Within optB88-vdW on rev-vdW-DF2 geometries, an ordered monolayer of the silanetriol C7H10O3Si (O-H* + R-Si(OH)3 → O-Si(OH)2R* + H2O, R = benzyl) on 4H-SiC(0001), with one OH on each top Si atom (coverage 4.88 molecules nm⁻², 2 per surface cell) (remark: this kind of calculation missed its lab check; on the hexagonally stacked one of this polytype's two terraces; such changes were mostly too negative; the silanes aren't cross-linked; the uncoated slab has two close forms, which differ in work function) is found to have a work function change upon coating (vacuum level shift, no band bending) of 0.09 eV.

An ordered monolayer of the amine C12H27N (R-NH2 → RNH2*, R = dodecyl) on pristine AlN(10-10) (coverage 3.24 molecules nm⁻², 1 per surface cell) was studied in rev-vdW-DF2 (remark: this kind of calculation missed its lab check; such changes were mostly too negative; protons moved, so the layer isn't quite the equation's product), where its work function change upon coating (vacuum level shift, no band bending) equals -0.39 eV.

Within r2SCAN+rVV10 on rev-vdW-DF2 geometries, an ordered monolayer of the thiol C4H10S (R-SH → RS* + ½ H2, R = butyl) on bare Al(111) (4.84 molecules per nm², 1 per cell) (remark: this kind of calculation missed its lab check; such changes were mostly too negative; a thicker slab binds a little more weakly) is found to have an overlayer-induced change in work function ΔW of -1.05 eV.

Within optB88-vdW on rev-vdW-DF2 geometries, an ordered monolayer of the sulfonic acid C8H18O3S (R-SO3H → RSO3* + ½ H2, R = octyl) on pristine (111) facet of Au (coverage 4.58 molecules nm⁻², 1 per surface cell) (remark: this kind of calculation missed its lab check; such changes were mostly too negative; noisy by about 0.05 eV; without the herringbone reconstruction) is found to have an overlayer-induced change in work function ΔW of -1.46 eV.

Within optB88-vdW on rev-vdW-DF2 geometries, an ordered monolayer of the carboxylic acid C19H38O2 (R-COOH → RCOO* + ½ H2, R = octadecyl) on bare CoSi2(111), ending in a Si-Co-Si trilayer (coverage 5.47 molecules nm⁻², 2 per surface cell) (remark: this kind of calculation missed its lab check; such changes were mostly too negative; noisy by about 0.05 eV) is found to have an overlayer-induced change in work function ΔW of -1.65 eV.

Within BEEF-vdW on rev-vdW-DF2 geometries, an ordered monolayer of the thiol C6H6S (R-SH → RS* + ½ H2, R = phenyl) on pristine (110) facet of Cu (coverage 4.46 molecules nm⁻², 2 per surface cell) (remark: this kind of calculation missed its lab check; without the metal adatoms that real thiolates bind; such changes were mostly too negative; a thicker slab binds a little more weakly) is found to have an overlayer-induced change in work function ΔW of -0.49 eV.

An ordered monolayer of the sulfonic acid C6H6O3S (R-SO3H → RSO3* + ½ H2, R = phenyl) on pristine (111) facet of Ag (coverage 4.63 molecules nm⁻², 2 per surface cell) was studied in BEEF-vdW on rev-vdW-DF2 geometries (remark: this kind of calculation missed its lab check; such changes were mostly too negative), where its overlayer-induced change in work function ΔW equals -0.88 eV.

Within optB88-vdW on rev-vdW-DF2 geometries, an ordered monolayer of the phosphonic acid C8H19O3P (R-PO(OH)2 → RPO3H* + ½ H2, R = octyl) on pristine TiC(100) (coverage 3.06 molecules nm⁻², 2 per surface cell) (remark: this kind of calculation missed its lab check; such changes were mostly too negative; noisy by about 0.05 eV) is found to have an overlayer-induced change in work function ΔW of -0.20 eV.

An ordered monolayer of the thiol C6H5F9S (R-SH → RS* + ½ H2, R = 1H,1H,2H,2H-perfluorohexyl) on pristine (111) facet of Pt (coverage 3 molecules nm⁻², 1 per surface cell) was studied in rev-vdW-DF2 (remark: this kind of calculation missed its lab check; such changes were mostly too negative), where its overlayer-induced change in work function ΔW equals -0.92 eV.

An ordered monolayer of the sulfonic acid C4H10O3S (R-SO3H → RSO3* + H*, R = butyl, H* on a surface anion) on clean rutile TiO2 (110) surface (coverage 5.23 molecules nm⁻², 2 per surface cell) was studied in rev-vdW-DF2 (remark: this kind of calculation missed its lab check; sensitive to the slab's thickness; such changes were mostly too negative; not every molecule is bonded to the surface; protons moved, so the layer isn't quite the equation's product), where its work function change upon coating (vacuum level shift, no band bending) equals -1.28 eV.

Within rev-vdW-DF2, an ordered monolayer of the phosphonic acid C12H24F3O3P (R-PO(OH)2 → RPO3H* + ½ H2, R = 12,12,12-trifluorododecyl) on bare Ir(111) (4.49 molecules per nm², 2 per cell) (remark: this kind of calculation missed its lab check; such changes were mostly too negative) is found to have an overlayer-induced change in work function ΔW of -0.37 eV.

An ordered monolayer of the carboxylic acid C8H8O2 (R-COOH → RCOO* + ½ H2, R = benzyl) on pristine (110) facet of Ta (coverage 5.21 molecules nm⁻², 2 per surface cell) was studied in rev-vdW-DF2 (remark: this kind of calculation missed its lab check; such changes were mostly too negative; a carboxylate has bent over, and binds through its carbon too), where its overlayer-induced change in work function ΔW equals -1.13 eV.

Within rev-vdW-DF2, an ordered monolayer of the amine C8H19N (R-NH2 → RNH2*, R = octyl) on clean β-Ga2O3 (010) surface (coverage 4.37 molecules nm⁻², 3 per surface cell) (remark: this kind of calculation missed its lab check; such changes were mostly too negative; includes a rearrangement of the surface) is found to have a work function change upon coating (vacuum level shift, no band bending) of -2.53 eV.

Within r2SCAN+rVV10 on rev-vdW-DF2 geometries, an ordered monolayer of the carboxylic acid C19H38O2 (R-COOH → RCOO* + H*, R = octadecyl, H* on a surface anion) on bare RuO2(110) (2.55 molecules per nm², 1 per cell) (remark: this kind of calculation missed its lab check; r2SCAN+rVV10's magnetism here may be an artefact; such changes were mostly too negative; without spin, though the layer may be magnetic) is found to have an overlayer-induced change in work function ΔW of -0.92 eV.

Within BEEF-vdW on rev-vdW-DF2 geometries, an ordered monolayer of the sulfonic acid C18H38O3S (R-SO3H → RSO3* + ½ H2, R = octadecyl) on pristine RuAl(110) (coverage 3.99 molecules nm⁻², 1 per surface cell) (remark: this kind of calculation missed its lab check; r2SCAN+rVV10's magnetism here may be an artefact; such changes were mostly too negative) is found to have an overlayer-induced change in work function ΔW of 0.35 eV.

An ordered monolayer of the amine C10H6F17N (R-NH2 → RNH2*, R = 1H,1H,2H,2H-perfluorodecyl) on pristine NiAl(110) (coverage 2.47 molecules nm⁻², 2 per surface cell) was studied in r2SCAN+rVV10 on rev-vdW-DF2 geometries (remark: this kind of calculation missed its lab check; such changes were mostly too negative), where its overlayer-induced change in work function ΔW equals -1.24 eV.

Within BEEF-vdW on rev-vdW-DF2 geometries, an ordered monolayer of the silanetriol C12H28O3Si (O-H* + R-Si(OH)3 → O-Si(OH)2R* + H2O, R = dodecyl) on Si(111), with one OH on each top Si atom (coverage 3.13 molecules nm⁻², 2 per surface cell) (remark: this kind of calculation missed its lab check; such changes were mostly too negative; the silanes aren't cross-linked) is found to have a work function change upon coating (vacuum level shift, no band bending) of 0.37 eV.

An ordered monolayer of the carboxylic acid C11H5F17O2 (R-COOH → RCOO* + H*, R = 1H,1H,2H,2H-perfluorodecyl, H* on a surface anion) on pristine GaN(10-10) (coverage 2.43 molecules nm⁻², 2 per surface cell) was studied in optB88-vdW on rev-vdW-DF2 geometries (remark: this kind of calculation missed its lab check; such changes were mostly too negative), where its work function change upon coating (vacuum level shift, no band bending) equals -0.05 eV.

An ordered monolayer of the thiol C18H38S (R-SH → RS* + H*, R = octadecyl, H* on a surface anion) on bare hexagonal La2O3(0001) (coverage 2.99 molecules nm⁻², 2 per surface cell) was studied in optB88-vdW on rev-vdW-DF2 geometries (remark: this kind of calculation missed its lab check; such changes were mostly too negative; includes a rearrangement of the surface), where its work function change upon coating (vacuum level shift, no band bending) equals -0.26 eV.

Within optB88-vdW on rev-vdW-DF2 geometries, an ordered monolayer of the carboxylic acid C13H26O2 (R-COOH → RCOO* + ½ H2, R = dodecyl) on pristine (0001) facet of Re (coverage 3.81 molecules nm⁻², 1 per surface cell) (remark: this kind of calculation missed its lab check; such changes were mostly too negative; noisy by about 0.05 eV) is found to have an overlayer-induced change in work function ΔW of -1.60 eV.